Calculations on the etch step (*O)2SiF2 + MeOH(g) → (*O)SiF2(OCH3) + *OH (MeOH breaking the Si-O back bond) on hydroxylated α-quartz SiO2(0001) (9.7 geminal silanols/nm²) (A_cell = 1.44 nm²) with transition-state theory on HSE06-D3(BJ)//r2SCAN+rVV10 with a CCSD(T) cluster correction (remark: r2SCAN+rVV10 missed its lab check on barriers; a higher saddle may lie on the way) yield a log10(r/s⁻¹) for barrier crossing per vacant site from the gas at 1 Torr and 250 °C of -6.0, a log10(r/s⁻¹) for barrier crossing per vacant site from the gas at 1 Torr and 600 °C of -3.1, a log10 of the rate constant in s⁻¹ for passage from the adsorbed state through the TS at 25 °C of -12.2, a log10 of the rate constant in s⁻¹ for passage from the adsorbed state through the TS at 250 °C of -2.1 and a log10 of the rate constant in s⁻¹ for passage from the adsorbed state through the TS at 600 °C of 3.2.
With transition-state theory on RPBE//r2SCAN+rVV10, we obtain for the reaction SiH2Cl2(g) → SiHCl2* + H* (dissociative adsorption) at two neighbouring top atoms (bare C and bare C) on otherwise H-passivated 4H-SiC(000-1) (in-plane supercell area 0.98 nm²) (remark: r2SCAN+rVV10 missed its lab check on barriers; a spin crossing wasn't calculated; its electronic state is in doubt) a log10(rate/s⁻¹) per free site from the gas at 1 Torr, 1100 °C of 1.7, a log10(rate/s⁻¹) per free site from the gas at 1 Torr, 1350 °C of 2.0 and a log10(rate/s⁻¹) per free site from the gas at 1 Torr, 1600 °C of 2.2.
With transition-state theory on RPBE//r2SCAN+rVV10, we obtain for the etch step (*Ge)2(*GeF)SiF + HF(g) → (*Ge)2SiF2 + *GeHF (HF breaking the Si-Ge dimer bond; Ge in place of three of the site's Si neighbours) on Si(100)-(2×1) surface with every surface dimer terminated by one F per atom (1.18 nm² slab cell) (remark: r2SCAN+rVV10 missed its lab check on barriers) a log10(rate/s⁻¹) per free site, from the gas at 1 Torr and 25 °C of -18.3, a log10(rate/s⁻¹) per free site, from the gas at 1 Torr and 250 °C of -9.1 and a log10(rate/s⁻¹) per free site, from the gas at 1 Torr and 600 °C of -4.2.
Calculations on the reaction O-Hf(NEtMe)3* + H2O → O-Hf(NEtMe)2(OH)* + HNEtMe (co-reactant's ligand exchange; following O-H* + Hf(NEtMe)4 → O-Hf(NEtMe)3* + HNEtMe; the grafted Hf is bonded to two O of the surface) on hydroxylated monoclinic HfO2(-111), with 2.3 terminal OH and 2.3 bridging OH per nm² (1.31 nm² cell) with transition-state theory on HSE06-D3(BJ)//r2SCAN+rVV10 (remark: r2SCAN+rVV10 missed its lab check on barriers; a higher saddle may lie on the way; the barrier may be largely the molecule's release from another site) yield a log10(rate/s⁻¹) per free site from the gas at 1 Torr, 300 °C of 1.4, a log10(rate/s⁻¹) per free site from the gas at 1 Torr, 400 °C of 1.4, a common logarithm of the rate constant in s⁻¹ for the adsorbed reactant to cross the barrier at 100 °C of -3.0, a common logarithm of the rate constant in s⁻¹ for the adsorbed reactant to cross the barrier at 200 °C of 0.3, a common logarithm of the rate constant in s⁻¹ for the adsorbed reactant to cross the barrier at 300 °C of 2.5 and a common logarithm of the rate constant in s⁻¹ for the adsorbed reactant to cross the barrier at 400 °C of 4.1.
Calculations on the etch step (*Ge)2SiCl2 + HCl(g) → (*Ge)SiCl3 + *GeH (HCl breaking the Si-Ge back bond; once the site has reacted with 1 HCl) on (100) surface of Si0.5Ge0.5 in the 2×1 reconstruction with one Cl at each end of every dimer (fourfold-coordinated Si, initially 2.05/2.07 Å from its Cl neighbors and 2.40/2.41 Å from its Ge neighbors, 2.41 Å bond dissociates, 1.22 nm² simulation cell) with transition-state theory on HSE06-D3(BJ)//r2SCAN+rVV10 (remark: r2SCAN+rVV10 missed its lab check on barriers; includes the strain of a crowded layer; one random arrangement of the alloy) yield a log10(r/s⁻¹) for barrier crossing per vacant site from the gas at 1 Torr and 25 °C of -23.1, a log10(r/s⁻¹) for barrier crossing per vacant site from the gas at 1 Torr and 250 °C of -12.2, a log10(r/s⁻¹) for barrier crossing per vacant site from the gas at 1 Torr and 600 °C of -6.2, a log10 of the rate constant in s⁻¹ for passage from the adsorbed state through the TS at 25 °C of -17.5 and a log10 of the rate constant in s⁻¹ for passage from the adsorbed state through the TS at 250 °C of -5.6.
With transition-state theory on HSE06-D3(BJ)//r2SCAN+rVV10 with a ωB97M-V cluster correction, we obtain for the reaction SiH2Cl2(g) → SiH2Cl* + Cl* (dissociative adsorption; SiH2Cl goes to the Sn atom and Cl to the Si atom) at the two atoms of one dimer (bare Si and bare Sn) on otherwise H-passivated Si(001)-2×1 surface (in-plane supercell area 2.36 nm²) (remark: r2SCAN+rVV10 missed its lab check on barriers; a barrierless path may exist) a log10(rate/s⁻¹) per free site from the gas at 1 Torr, 400 °C of 1.1, a log10(rate/s⁻¹) per free site from the gas at 1 Torr, 600 °C of 1.2, a log10(rate/s⁻¹) per free site from the gas at 1 Torr, 800 °C of 1.3, a log10(rate/s⁻¹) per free site from the gas at 1 Torr, 1000 °C of 1.5, a common logarithm of the rate constant in s⁻¹ for the adsorbed reactant to cross the barrier at 400 °C of 8.2 and a common logarithm of the rate constant in s⁻¹ for the adsorbed reactant to cross the barrier at 600 °C of 9.1.
Calculations on the reaction SiH4(g) → SiH3* + H* (dissociative adsorption) at the two atoms of one dimer (bare Si and bare Si) on clean silicon (001) 2×1 surface with one antimony atom in the nearest like top-layer site not bonded to the site (in-plane supercell area 2.36 nm²) with transition-state theory on RPBE//r2SCAN+rVV10 (remark: r2SCAN+rVV10 missed its lab check on barriers) yield a log10(rate/s⁻¹) per free site from the gas at 1 Torr, 400 °C of -0.2, a log10(rate/s⁻¹) per free site from the gas at 1 Torr, 600 °C of 0.6, a log10(rate/s⁻¹) per free site from the gas at 1 Torr, 800 °C of 1.1 and a log10(rate/s⁻¹) per free site from the gas at 1 Torr, 1000 °C of 1.5.
Calculations on the etch step (*N)2SiF2 + CHF3(g) → (*N)SiF3 + *N(CHF2) (CHF3 breaking the Si-N back bond; once the site has reacted with 1 HF) on Si3N4 (amorphous, surface F: 4.3 nm⁻², surface NH: 4.3 nm⁻²) (fourfold-coordinated Si, initially 1.58/1.58 Å from its F neighbors and 1.72/1.74 Å from its N neighbors, 1.72 Å bond dissociates, 1.16 nm² simulation cell) with transition-state theory on r2SCAN+rVV10 (remark: this method missed its lab check on barriers; its edge-sharing tetrahedra may be unusually reactive; one patch of a glass that a learned potential made; one site of one small amorphous model; the surface is metastable, as it has a lower form) yield a log10(r/s⁻¹) for barrier crossing per vacant site from the gas at 1 Torr and 25 °C of -42.0, a log10(r/s⁻¹) for barrier crossing per vacant site from the gas at 1 Torr and 250 °C of -23.1, a log10(r/s⁻¹) for barrier crossing per vacant site from the gas at 1 Torr and 600 °C of -12.8, a log10 of the rate constant in s⁻¹ for passage from the adsorbed state through the TS at 25 °C of -38.3, a log10 of the rate constant in s⁻¹ for passage from the adsorbed state through the TS at 250 °C of -16.9 and a log10 of the rate constant in s⁻¹ for passage from the adsorbed state through the TS at 600 °C of -5.5.
With transition-state theory on HSE06-D3(BJ)//r2SCAN+rVV10, we obtain for the ligand transfer O* + COCl2 → O-COCl* + Cl*, which hands Cl to a top Mo atom (originally bonded to 6 O) on pristine α-MoO3(010) (1.29 nm² slab cell) (remark: not checked against measurements; the slab may be too thin) a log10(rate/s⁻¹) per free site, from the gas at 1 Torr and 150 °C of -19.7, a log10(rate/s⁻¹) per free site, from the gas at 1 Torr and 250 °C of -15.8, a log10(rate/s⁻¹) per free site, from the gas at 1 Torr and 350 °C of -13.0, a lg(k/s⁻¹) at 150 °C, reactant already adsorbed of -11.6, a lg(k/s⁻¹) at 250 °C, reactant already adsorbed of -7.0 and a lg(k/s⁻¹) at 350 °C, reactant already adsorbed of -4.0.
Calculations on the etch step (*Ge)SiHF2 + HCl(g) → *GeH + SiHClF2(g) (HCl breaking the last Si-Ge back bond) on Ge(111) with a single hydrogen atom chemisorbed on each first-layer germanium atom (A_cell = 1.25 nm²) with transition-state theory on HSE06-D3(BJ)//r2SCAN+rVV10 with a CCSD(T) cluster correction (remark: r2SCAN+rVV10 missed its lab check on barriers) yield a log10(r/s⁻¹) for barrier crossing per vacant site from the gas at 1 Torr and 25 °C of -22.0, a log10(r/s⁻¹) for barrier crossing per vacant site from the gas at 1 Torr and 250 °C of -11.6, a log10(r/s⁻¹) for barrier crossing per vacant site from the gas at 1 Torr and 600 °C of -6.0, a log10 of the rate constant in s⁻¹ for passage from the adsorbed state through the TS at 25 °C of -15.7 and a log10 of the rate constant in s⁻¹ for passage from the adsorbed state through the TS at 250 °C of -4.2.
With transition-state theory on r2SCAN+rVV10, we obtain for the reaction SiH2Cl2(g) → SiHCl2* + H* (dissociative adsorption; SiHCl2 goes to the Ge atom and H to the Si atom) at the two atoms of one dimer (bare Si and bare Ge) on clean Si0.75Ge0.25(001)-2×1, strained to the lattice of Si (−1.0%) (2.36 nm² cell) (remark: this method missed its lab check on barriers; one random arrangement of the alloy) a log10(rate/s⁻¹) per free site from the gas at 1 Torr, 400 °C of 1.4, a log10(rate/s⁻¹) per free site from the gas at 1 Torr, 600 °C of 1.4, a log10(rate/s⁻¹) per free site from the gas at 1 Torr, 800 °C of 1.5, a log10(rate/s⁻¹) per free site from the gas at 1 Torr, 1000 °C of 1.6, a common logarithm of the rate constant in s⁻¹ for the adsorbed reactant to cross the barrier at 400 °C of 9.0 and a common logarithm of the rate constant in s⁻¹ for the adsorbed reactant to cross the barrier at 600 °C of 9.7.